Calculated properties

## CaN6 (space group Fddd), -3.6% isotropic strain within the (100) plane
hybrid DFT (HSE06) results
longest Ca bond length in the first coordination shell: 2.614 angstrom
strain component in the direction normal to (100): 2.758 %

## WIr5Pd2 (space group Fmmm)
DFT (r2SCAN) results
density of states N(E) averaged over approximately EF ± 0.2 eV: 0.831 states/eV per atom

## MoSiC2 (space group P-4m2), 2.5 GPa
DFT-LDA results
density of states N(E) averaged over approximately EF ± 0.2 eV: 0.674 states/eV per atom
average vF: 3.918 10⁵ m/s

## LiNbCoAl (space group F-43m), -2.4% axial strain in the [110] direction
mBJ results
median of the energy distribution of optical transitions: 2.098 eV